Simulation summary

pristine TiN(100), reaction MoO2Cl2 → MoO2Cl* + Cl* at a full inhibitor layer of butylphosphonic acid (bound by BuPO3H2 → PC4H10O3* + ½ H2; 5.6 per nm²), less one molecule per cell,, supercell area 1.78 nm², p_gas = 10 Pa
functional: transition-state theory on optB88-vdW//r²SCAN+rVV10
remark: not checked against measurements; the adsorbed precursor is ionized, so this holds only at about one per cell; the product can fall back, so it assumes a further step that takes 1 s; with estimated vibrations
log10 of the net rate per site in s⁻¹, ignoring competing reactions (250 °C): -13.4
log10 of the net rate per site in s⁻¹, ignoring competing reactions (400 °C): -13.6
log10 of the net rate per site in s⁻¹, ignoring competing reactions (550 °C): -13.7

RhF adsorbed on Si-terminated MnP-type RhSi(011) (axes b < a < c)
functional: rev-vdW-DF2
remark: a bond is so stretched that an adsorbate may be little more than its pieces
net Bader charge on the adsorbate: -1.30 e
work function change on adsorption (one adsorbate per 1.58 nm²): -0.06 eV
highest harmonic wavenumber of the adsorbate: 538 cm-1